NiRhP [No. 129], r2SCAN structure
functional: LAK
product ρλ of resistivity and mean free path (constant mean free path, along a): 30.8 ×10⁻¹⁶ Ω m²
product ρλ of resistivity and mean free path (constant mean free path, along c): 34.5 ×10⁻¹⁶ Ω m²
product ρλ of resistivity and mean free path (constant mean free path, from the conductivity's mean over directions): 31.9 ×10⁻¹⁶ Ω m²

Hf2Ni2Sn [No. 127], r2SCAN structure
functional: DFT (PBEsol)
product ρλ of resistivity and mean free path (constant mean free path, along a): 35.6 ×10⁻¹⁶ Ω m²
product ρλ of resistivity and mean free path (constant mean free path, along c): 8.15 ×10⁻¹⁶ Ω m²
product ρλ of resistivity and mean free path (constant mean free path, from the conductivity's mean over directions): 16.8 ×10⁻¹⁶ Ω m²

Y3Au2 [No. 127], r2SCAN structure
functional: DFT (r2SCAN)
product ρλ of resistivity and mean free path (constant mean free path, along a): 26.3 ×10⁻¹⁶ Ω m²
product ρλ of resistivity and mean free path (constant mean free path, along c): 19.7 ×10⁻¹⁶ Ω m²
product ρλ of resistivity and mean free path (constant mean free path, from the conductivity's mean over directions): 23.6 ×10⁻¹⁶ Ω m²

Ag3Sb [No. 59], r2SCAN structure, axes a < c < b
functional: r2SCAN+SOC
product ρλ of resistivity and mean free path (constant mean free path, along a): 25.5 ×10⁻¹⁶ Ω m²
product ρλ of resistivity and mean free path (constant mean free path, along b): 34.6 ×10⁻¹⁶ Ω m²
product ρλ of resistivity and mean free path (constant mean free path, along c): 38.8 ×10⁻¹⁶ Ω m²
product ρλ of resistivity and mean free path (constant mean free path, from the conductivity's mean over directions): 31.9 ×10⁻¹⁶ Ω m²

LaTe3 [No. 63], r2SCAN structure, axes a < c < b
functional: hybrid DFT (HSE06)
remark: without dispersion, so weakly bound layers or chains may lie too far apart
product ρλ of resistivity and mean free path (constant mean free path, along a): 14.7 ×10⁻¹⁶ Ω m²
product ρλ of resistivity and mean free path (constant mean free path, along b): 3700 ×10⁻¹⁶ Ω m²
product ρλ of resistivity and mean free path (constant mean free path, along c): 14.7 ×10⁻¹⁶ Ω m²
product ρλ of resistivity and mean free path (constant mean free path, from the conductivity's mean over directions): 21.9 ×10⁻¹⁶ Ω m²

Zr3Cu4Si6 [No. 139], r2SCAN structure
functional: r2SCAN+SOC
product ρλ of resistivity and mean free path (constant mean free path, along a): 19.1 ×10⁻¹⁶ Ω m²
product ρλ of resistivity and mean free path (constant mean free path, along c): 52.5 ×10⁻¹⁶ Ω m²
product ρλ of resistivity and mean free path (constant mean free path, from the conductivity's mean over directions): 24.2 ×10⁻¹⁶ Ω m²

Li2Pt [No. 191]
functional: DFT (PBEsol)
remark: not checked against measurements; the lattice has imaginary phonons at 295 K in one or more functionals
product ρλ of resistivity and mean free path (constant mean free path, along a): 25.2 ×10⁻¹⁶ Ω m²
product ρλ of resistivity and mean free path (constant mean free path, along c): 6.65 ×10⁻¹⁶ Ω m²
product ρλ of resistivity and mean free path (constant mean free path, averaged over directions): 13.1 ×10⁻¹⁶ Ω m²

rock-salt LuTe [No. 225], r2SCAN structure
functional: r2SCAN+SOC
remark: without dispersion, so weakly bound layers or chains may lie too far apart; the lattice has imaginary phonons at 295 K in one or more functionals
product ρλ of resistivity and mean free path (constant mean free path): 11.8 ×10⁻¹⁶ Ω m²

LaIrIn2 [No. 63], r2SCAN structure, axes a < c < b
functional: DFT (r2SCAN)
product ρλ of resistivity and mean free path (constant mean free path, along a): 19.7 ×10⁻¹⁶ Ω m²
product ρλ of resistivity and mean free path (constant mean free path, along b): 20.9 ×10⁻¹⁶ Ω m²
product ρλ of resistivity and mean free path (constant mean free path, along c): 16.1 ×10⁻¹⁶ Ω m²
product ρλ of resistivity and mean free path (constant mean free path, from the conductivity's mean over directions): 18.7 ×10⁻¹⁶ Ω m²

Hf4Al3 [No. 191], r2SCAN structure
functional: LAK
product ρλ of resistivity and mean free path (constant mean free path, along a): 41.9 ×10⁻¹⁶ Ω m²
product ρλ of resistivity and mean free path (constant mean free path, along c): 12.6 ×10⁻¹⁶ Ω m²
product ρλ of resistivity and mean free path (constant mean free path, from the conductivity's mean over directions): 23.6 ×10⁻¹⁶ Ω m²

9R Li
functional: LAK
remark: not checked against measurements
product ρλ of resistivity and mean free path (constant mean free path, along a): 9.98 ×10⁻¹⁶ Ω m²
product ρλ of resistivity and mean free path (constant mean free path, along c): 9.71 ×10⁻¹⁶ Ω m²
product ρλ of resistivity and mean free path (constant mean free path, averaged over directions): 9.89 ×10⁻¹⁶ Ω m²

Zr5CuSn3 [P63/mcm], r2SCAN structure
functional: hybrid DFT (HSE06)
product ρλ of resistivity and mean free path (constant mean free path, along a): 33.1 ×10⁻¹⁶ Ω m²
product ρλ of resistivity and mean free path (constant mean free path, along c): 11.8 ×10⁻¹⁶ Ω m²
product ρλ of resistivity and mean free path (constant mean free path, from the conductivity's mean over directions): 20.6 ×10⁻¹⁶ Ω m²